r²SCAN+SOC predicts that tetragonal AsLaPd2Sb (space group P4/nmm) has a density of states within about 0.4 eV of the Fermi energy of 0.357 states/eV per atom.
DFT-HSE06 gives tetragonal ordered ScAgCuIn0.5Ga0.5 (space group P-4m2) (3:3 superlattice) a density of states within about 0.4 eV of the Fermi energy of 0.284 states/eV per atom.
DFT-r2SCAN predicts that tetragonal AuBaCdMg2 (space group I4mm) has a density of states within about 0.4 eV of the Fermi energy of 0.618 states/eV per atom.
DFT-PBEsol gives tetragonal Co2NbTa2Ti2W (space group P-4m2) (1:1 superlattice) a density of states within about 0.4 eV of the Fermi energy of 0.823 states/eV per atom, a polycrystalline shear modulus in the Voigt-Reuss-Hill approximation of 86.71 GPa, a Hill-averaged Young's modulus of 228.0 GPa, a Poisson's ratio (Hill) of 0.315, a longitudinal wave speed cL in a polycrystal of 5.181 km s⁻¹ and a transverse elastic wave velocity in the polycrystal of 2.694 km s⁻¹.
rev-vdW-DF2 gives tetragonal BNi2 (space group I4/mcm) a density of states within about 0.4 eV of the Fermi energy of 0.645 states/eV per atom.
DFT-PBEsol predicts that orthorhombic AgCu2Ir2Nb2Ru (space group Pmmm) (2:2 superlattice) has a density of states within about 0.4 eV of the Fermi energy of 0.658 states/eV per atom.
TASK predicts that V3Mo3Si2 (space group R32) (1 + 1 superlattice) has a density of states within about 0.4 eV of the Fermi energy of 0.436 states/eV per atom.
DFT-r2SCAN gives tetragonal ordered Co2FeAl0.5Ga0.5 (space group P4/mmm) (1:1 superlattice) a density of states within about 0.4 eV of the Fermi energy of 0.431 states/eV per atom, a spin polarization around the Fermi energy of -12.80 %, a polycrystalline shear modulus in the Voigt-Reuss-Hill approximation of 112.4 GPa, a Hill-averaged Young's modulus of 284.2 GPa, a maximum local spin moment of 2.968 μ_B and a mL (most magnetic element) of 0.038 μ_B.
MS0 gives tetragonal Rh4Y3Zr (space group P4/mmm) a density of states within about 0.4 eV of the Fermi energy of 0.524 states/eV per atom.
DFT-PBEsol predicts that cubic Ir3Nb (space group Pm-3m) has a density of states within about 0.4 eV of the Fermi energy of 0.430 states/eV per atom.
DFT-PBEsol predicts that rhombohedral Ga2GeTe (space group R-3m) has a density of states within about 0.4 eV of the Fermi energy of 0.467 states/eV per atom.
optB88-vdW predicts that monoclinic ordered ZnGa0.5Al0.5 (space group C2/m) has a density of states within about 0.4 eV of the Fermi energy of 0.315 states/eV per atom.
DFT-HSE06 gives tetragonal AuCaCoGe2 (space group I-4m2) a density of states within about 0.4 eV of the Fermi energy of 0.277 states/eV per atom, a spin polarization around the Fermi energy of -4.28 % and a maximum local spin moment of 2.000 μ_B.
PBEsol+SOC predicts that trigonal CoFeGeRu (space group P3m1) (3:3 superlattice) has a density of states within about 0.4 eV of the Fermi energy of 0.837 states/eV per atom, a maximum local spin moment of 2.902 μ_B and a largest orbital moment magnitude on any atom of 0.073 μ_B.
DFT (LDA) gives hexagonal AuIn2 (space group P63/mmc) a density of states within about 0.4 eV of the Fermi energy of 0.370 states/eV per atom.
DFT-PBEsol predicts that orthorhombic ordered Al0.5Ga0.5 (space group Amm2) (1:1 superlattice) has a density of states within about 0.4 eV of the Fermi energy of 0.394 states/eV per atom.
DFT-HSE06 gives NbFeCo4 (space group F-43m) a density of states within about 0.4 eV of the Fermi energy of 0.396 states/eV per atom, a spin polarization around the Fermi energy of -8.66 % and a maximum local spin moment of 3.270 μ_B.
DFT-HSE06 predicts that Ag2SnP2 (space group P-3m1) has a density of states within about 0.4 eV of the Fermi energy of 0.287 states/eV per atom.
DFT-r2SCAN gives cubic CoIrSc2 (space group Fm-3m) a density of states within about 0.4 eV of the Fermi energy of 0.380 states/eV per atom, a spin polarization around the Fermi energy of -2.98 % and a maximum local spin moment of 1.283 μ_B.
DFT-PBEsol predicts that Co2Ir2Rh (space group P4/n) (2 + 2 superlattice) has a density of states within about 0.4 eV of the Fermi energy of 1.276 states/eV per atom, a spin polarization around the Fermi energy of -9.90 % and a maximum local spin moment of 1.487 μ_B.
OFR2 predicts that orthorhombic Cr2InY2 (space group Cmmm) has a density of states within about 0.4 eV of the Fermi energy of 1.036 states/eV per atom.
BLYP predicts that AgCu2 (space group Cmcm) has a density of states within about 0.4 eV of the Fermi energy of 0.274 states/eV per atom.
mBEEF predicts that AgPtCu2 (space group P2/c) (2 + 2 superlattice) has a density of states within about 0.4 eV of the Fermi energy of 0.369 states/eV per atom.
WC predicts that orthorhombic NbPt2 (space group Immm) has a density of states within about 0.4 eV of the Fermi energy of 0.571 states/eV per atom.